Computed values

According to DFT-PBEsol, InCu in Pm-3m, cubic has a mean density of states in a window of roughly ±0.2 eV centred on EF of 0.396 states/eV per atom and a mean Fermi speed of 10.85 10⁵ m/s.
According to DFT (LDA), Hg3CdS2Te2 in P4/mmm, tetragonal (under an applied pressure of 3 GPa) has a mean density of states in a window of roughly ±0.2 eV centred on EF of 0.402 states/eV per atom.
At the GFN1-xTB (tight binding) level, SnSi3C2Ge2 in P3m1, trigonal shows a mean density of states in a window of roughly ±0.2 eV centred on EF of 0.268 states/eV per atom.
At the DFT-PBE level, In7Bi in P-6m2, hexagonal shows a mean density of states in a window of roughly ±0.2 eV centred on EF of 0.516 states/eV per atom.
According to rev-vdW-DF2, GeSi2C2 in R3m, rhombohedral (under an applied pressure of 1.5 GPa) has a mean density of states in a window of roughly ±0.2 eV centred on EF of 0.218 states/eV per atom.
According to DFT (r2SCAN), a sheet of WPtS4 has a mean density of states in a window of roughly ±0.2 eV centred on EF of 0.426 states/eV per atom.
At the DFT (LDA) level, SnAs2S2Te2 in I-4m2, tetragonal shows a mean density of states in a window of roughly ±0.2 eV centred on EF of 0.617 states/eV per atom.
At the DFT (LDA) level, a sheet of CuO shows a mean density of states in a window of roughly ±0.2 eV centred on EF of 0.774 states/eV per atom and an average two-dimensional elastic modulus E2D of 150.2 N/m.
According to DFT-PBE, ScGe2InTe5 in P3m1, trigonal (remark: doubtful) has a mean density of states in a window of roughly ±0.2 eV centred on EF of 0.141 states/eV per atom.
At the r2SCAN+rVV10 level, AgCuAl in C2/m, monoclinic ((001) biaxial strain, ε = +1.5%) shows a mean density of states in a window of roughly ±0.2 eV centred on EF of 0.228 states/eV per atom.
According to DFT (r2SCAN), VAsCl in P3m1, trigonal has a mean density of states in a window of roughly ±0.2 eV centred on EF of 0.479 states/eV per atom, a degree of spin polarisation around EF of -1.92 % and a maximum spin magnetic moment on a single atom of 1.014 μB.
At the WC level, WMoN2 in Pmm2 (-1.5% uniaxial strain along [100]) shows a mean density of states in a window of roughly ±0.2 eV centred on EF of 0.518 states/eV per atom and a mean Fermi speed of 5.436 10⁵ m/s.
According to DFT-PBE, Sc2YN3 in P-3m1 has a mean density of states in a window of roughly ±0.2 eV centred on EF of 0.021 states/eV per atom.
According to DFT (r2SCAN), Pt6Ge2Si in P-6, hexagonal (under biaxial strain of -2.4% in the (11-20) plane, other dimensions fixed) has a mean density of states in a window of roughly ±0.2 eV centred on EF of 0.180 states/eV per atom and a ⟨σ∥⟩ (tension positive) of -11.61 GPa.
At the r2SCAN+D3(BJ) level, CuAlO2 (copper aluminum oxide) in P4/mmm, tetragonal (remark: doubtful) shows a mean density of states in a window of roughly ±0.2 eV centred on EF of 0.187 states/eV per atom.
According to DFT (r2SCAN), a sheet of FeI2 (iron(II) iodide) has a mean density of states in a window of roughly ±0.2 eV centred on EF of 0.959 states/eV per atom, a degree of spin polarisation around EF of -100 %, an average two-dimensional elastic modulus E2D of 55.68 N/m and a maximum spin magnetic moment on a single atom of 3.519 μB.